Crystal  Symmetry  Functional  Remark  Energy of mixing from CoPt3Ni4 and CoPt3Cu4 in the Imm2 structure [meV/atom]
NiCu₃Pt₃Co  No. 5  MACE-MPA-0 (machine-learned potential)  doubtful: the cell and its end members may not have kept one structure  -7.813